G0W0 from r2SCAN gives CsTlO2 (R-3m) (start: r²SCAN) a minimum direct G0W0 band gap (r2SCAN starting point) of 2.44 eV and a lowest direct bandgap relative to the fundamental bandgap (one-shot GW from r2SCAN) of 0.19 eV.

G0W0 from r2SCAN predicts that Ca3As4 (No. 14) (start: r²SCAN) has a minimum direct G0W0 band gap (r2SCAN starting point) of 1.31 eV and a lowest direct bandgap relative to the fundamental bandgap (one-shot GW from r2SCAN) of 0.39 eV.

G0W0 from r2SCAN predicts that cesium triborate (CsB3O5) (No. 9) (start: r²SCAN) has a minimum direct G0W0 band gap (r2SCAN starting point) of 8.65 eV and a lowest direct bandgap relative to the fundamental bandgap (one-shot GW from r2SCAN) of 0.16 eV. Experiment gives CsB3O5 (P212121) an optical gap of 7.42 eV (absorption edge).

G0W0 from r2SCAN predicts that calcium sulfate (CaSO4) (No. 180) has a minimum direct G0W0 band gap (r2SCAN starting point) of 9.39 eV and a lowest direct bandgap relative to the fundamental bandgap (one-shot GW from r2SCAN) of 0.00 eV.

G0W0 from r2SCAN gives AuInSe2 (No. 49) (start: r²SCAN) a minimum direct G0W0 band gap (r2SCAN starting point) of 2.76 eV and a lowest direct bandgap relative to the fundamental bandgap (one-shot GW from r2SCAN) of 0.62 eV.

G0W0 from r2SCAN predicts that LiHgCl3 (I-4m2) (start: r²SCAN) has a minimum direct G0W0 band gap (r2SCAN starting point) of 4.93 eV and a lowest direct bandgap relative to the fundamental bandgap (one-shot GW from r2SCAN) of 0.99 eV.

G0W0 from r2SCAN predicts that Bi2Hf2S7 (No. 164) (start: r²SCAN) has a minimum direct G0W0 band gap (r2SCAN starting point) of 2.08 eV and a lowest direct bandgap relative to the fundamental bandgap (one-shot GW from r2SCAN) of 0.47 eV.

G0W0 from r2SCAN gives KScS2 (R-3m) (start: r²SCAN) a minimum direct G0W0 band gap (r2SCAN starting point) of 4.42 eV and a lowest direct bandgap relative to the fundamental bandgap (one-shot GW from r2SCAN) of 0.91 eV.

G0W0 from r2SCAN predicts that GeSiH2Cl6 (No. 143) has a minimum direct G0W0 band gap (r2SCAN starting point) of 8.39 eV and a lowest direct bandgap relative to the fundamental bandgap (one-shot GW from r2SCAN) of 0.00 eV.

G0W0 from r2SCAN gives LiHf2N3 (No. 63) a minimum direct G0W0 band gap (r2SCAN starting point) of 1.66 eV and a lowest direct bandgap relative to the fundamental bandgap (one-shot GW from r2SCAN) of 0.00 eV.

G0W0 from r2SCAN gives Nb2Br7F3 (No. 5) (start: r²SCAN) a minimum direct G0W0 band gap (r2SCAN starting point) of 3.68 eV and a lowest direct bandgap relative to the fundamental bandgap (one-shot GW from r2SCAN) of 0.02 eV.

G0W0 from r2SCAN gives boron phosphate (BPO4) (No. 20) a minimum direct G0W0 band gap (r2SCAN starting point) of 10.69 eV and a lowest direct bandgap relative to the fundamental bandgap (one-shot GW from r2SCAN) of 0.00 eV.

G0W0 from r2SCAN predicts that K4MgZnSn2 (No. 12) (start: r²SCAN) has a minimum direct G0W0 band gap (r2SCAN starting point) of 1.09 eV and a lowest direct bandgap relative to the fundamental bandgap (one-shot GW from r2SCAN) of 0.28 eV.

G0W0 from r2SCAN gives K2ZnO2 (Ibam) (start: r²SCAN) a minimum direct G0W0 band gap (r2SCAN starting point) of 4.43 eV and a lowest direct bandgap relative to the fundamental bandgap (one-shot GW from r2SCAN) of 0.00 eV.

G0W0 from r2SCAN gives rhombohedral molybdenum disulfide a minimum direct G0W0 band gap (r2SCAN starting point) of 2.11 eV and a lowest direct bandgap relative to the fundamental bandgap (one-shot GW from r2SCAN) of 0.71 eV.

G0W0 from r2SCAN predicts that KLa(O2)2 (No. 122) (start: r²SCAN) has a minimum direct G0W0 band gap (r2SCAN starting point) of 6.50 eV and a lowest direct bandgap relative to the fundamental bandgap (one-shot GW from r2SCAN) of 0.00 eV.

G0W0 from r2SCAN predicts that SiO2N (No. 74) has a minimum direct G0W0 band gap (r2SCAN starting point) of 10.54 eV and a lowest direct bandgap relative to the fundamental bandgap (one-shot GW from r2SCAN) of 0.15 eV.

G0W0 from r2SCAN predicts that cubic perovskite CsCaBr3 (Pm-3m) (start: r²SCAN) has a minimum direct G0W0 band gap (r2SCAN starting point) of 7.52 eV and a lowest direct bandgap relative to the fundamental bandgap (one-shot GW from r2SCAN) of 0.25 eV.

G0W0 from r2SCAN predicts that LuAcS3 (No. 63) (start: r²SCAN) has a minimum direct G0W0 band gap (r2SCAN starting point) of 2.66 eV and a lowest direct bandgap relative to the fundamental bandgap (one-shot GW from r2SCAN) of 0.50 eV.

G0W0 from r2SCAN predicts that La3NS3 (No. 62) (start: r²SCAN) has a minimum direct G0W0 band gap (r2SCAN starting point) of 2.40 eV and a lowest direct bandgap relative to the fundamental bandgap (one-shot GW from r2SCAN) of 0.04 eV.

G0W0 from r2SCAN gives Dy2W3O12 (C2/c) (remark: 4f levels left out) a minimum direct G0W0 band gap (r2SCAN starting point) of 5.96 eV and a lowest direct bandgap relative to the fundamental bandgap (one-shot GW from r2SCAN) of 0.05 eV.

G0W0 from r2SCAN predicts that Rb3BAs2 (No. 15) has a minimum direct G0W0 band gap (r2SCAN starting point) of 3.23 eV and a lowest direct bandgap relative to the fundamental bandgap (one-shot GW from r2SCAN) of 0.40 eV.

G0W0 from r2SCAN gives Cs3InCl6 (No. 14) (start: r²SCAN) a minimum direct G0W0 band gap (r2SCAN starting point) of 7.14 eV and a lowest direct bandgap relative to the fundamental bandgap (one-shot GW from r2SCAN) of 0.13 eV.

G0W0 from r2SCAN predicts that PbBi2O4Br2 (No. 68) (start: r²SCAN) has a minimum direct G0W0 band gap (r2SCAN starting point) of 2.41 eV and a lowest direct bandgap relative to the fundamental bandgap (one-shot GW from r2SCAN) of 0.48 eV.